Simulation summary

Compound; Space group; Theory; Remark; Net moment [μB/atom]
CrSi; P213; PBEsol; -; 0.00
CoFe₆; R3̄m; r2SCAN; -; 2.50
IrPrCl; P3̄m1; r2SCAN+D4; 4f moments left out; 0.00
IrNi₅; C2/m; PBEsol; -; 0.51
BeCoSi₂P₄; I4̄; r2SCAN; -; 0.38
Cu23MnO24; P-1; r2SCAN+U; -; 0.00
La2TeI2; R-3m; r2SCAN+D4; -; 0.00
B₂AsP; I4̄2d; HSE06; -; 0.00
IrIn₂O₆; P321; r2SCAN; -; 0.00
GaAuK₂; P4/nmm; r2SCAN+rVV10; -; 0.00
Sn₃AgTe₄; R3̄m; r2SCAN+rVV10; -; 0.00
ZrIrAl; P-62m; r2SCAN; -; 0.00
CuIr₂; P3̄m1; r2SCAN; -; 0.00
NaMoO2(AsO4); Pna21; r2SCAN; -; 0.00
Pr2PtZn; Fm-3m; r2SCAN; 4f moments left out; 0.00
GaSr₃Na₃Sb₄; P6₃mc; HSE06; -; 0.00
Ta₁₂Ag₃NaO₃₂; P222; HSE06; -; 0.00
Mg3Rh3In; R-3m; r2SCAN; -; 0.00
GdNiO2; C2/m; r2SCAN+U; -; 0.00
ScReSi; Pnma; r2SCAN; -; 0.00
W₈Lu₇SrO₃₂; P1; r2SCAN+U; the magnetic order is undecided; 0.02
Pt₅Rh₇; C2/m; r2SCAN; the magnetic order is undecided; 0.25
Hf2SnSb3; Pmn21; r2SCAN+rVV10; -; 0.00
β-lithium stannate; -; r2SCAN; -; 0.00